Simulation summary

* slab model of the orthorhombic Pca21 HfO₂ (010) surface (free-standing, 5 cation layers), polar c axis, bare surfaces: r²SCAN+rVV10 (remark: not checked against measurements; it may have no barrier to the lower form; only metastable) ⟨M–O⟩ bond length of 2-coordinated O at the higher-vacuum-level termination 1.98 angstrom, average Bader charge of 2-fold cation-coordinated oxygen at the higher-vacuum-level surface -1.23 e, ⟨M–O⟩ bond length of 4-coordinated O at the higher-vacuum-level termination 2.21 angstrom, average Bader charge of 4-fold cation-coordinated oxygen at the higher-vacuum-level surface -1.36 e